DFT results

When Rb2Nd2NpS6 (C2/m) is calculated with r2SCAN+rVV10 (remark: 4f levels left out), the formation energy per atom including spin-orbit coupling is -2.041 eV per atom.

When cesium praseodymium neptunium selenide (Cs2Pr2NpSe6) (C2/m) is calculated with r2SCAN+rVV10 (remark: 4f levels left out), the formation energy per atom including spin-orbit coupling is -1.903 eV per atom.

When neodymium protactinium selenide (NdPaSe4) (C2/m) is calculated with r2SCAN+rVV10 (remark: 4f levels left out), the formation energy per atom including spin-orbit coupling is -1.755 eV per atom.

When Laves phase KBi2 is calculated with r2SCAN+rVV10, the formation energy per atom including spin-orbit coupling is -0.379 eV per atom.

When barium promethium protactinium sulfide (Ba2PmPaS6) (P21/c) is calculated with r2SCAN+rVV10 (remark: 4f levels left out), the formation energy per atom including spin-orbit coupling is -2.301 eV per atom.

When sodium uranium plutonium nitride (Na2UPuN4) (P2/m) is calculated with r²SCAN, the formation energy per atom including spin-orbit coupling is -1.218 eV per atom.

When cesium holmium neptunium oxide (Cs2HoNp3O12) (R-3m) is calculated with r²SCAN, the formation energy per atom including spin-orbit coupling is -3.023 eV per atom.

When promethium neptunium nitride (Pm2NpN4) (Pbam) is calculated with r²SCAN (remark: 4f levels left out), the formation energy per atom including spin-orbit coupling is -1.669 eV per atom.